formula & system & method & remark & harmonic free energy of adsorption at 10 Pa (200 °C) [eV] & harmonic free energy of adsorption at 10 Pa (300 °C) [eV] & harmonic free energy of adsorption at 10 Pa (400 °C) [eV] \\
\hline
AlH2(acac) adsorbed on Al/Ru-terminated RuAl(110) & acac: acetylacetonate & rev-vdW-DF2 & this method missed its lab check on binding energies & -2.39 & -2.11 & -1.84 \\